Simulation summary

Crystal, Space group, Case, Functional, Remark, Net magnetic moment [μB per atom]
(1 1 0)-oriented cubic Mn2As surface, F-43m, 5.8 Å thick, PBEsol+SOC, "doubtful: the run may have ended in a false, metastable or unconverged electronic or spin state", 0.56
orthorhombic NiFe3B2, Fmm2, -, DFT (PBEsol), -, 0.99